HSE06@PBE run on tetragonal SnGeO4 (space group P-421m, no. 113), (100) surface, 6.9 Å film finished: conduction band minimum below the vacuum level = 5.9 eV
hybrid DFT (HSE06) run on cubic calcium hexaboride (CaB6) (space group Pm-3m, no. 221), (110) surface, 14.7 Å film finished: calculated band gap = 0.0 eV [lab value: bulk CaB6 (Pm-3m): band gap = 1.0 eV (at X point, approximate, ARPES)]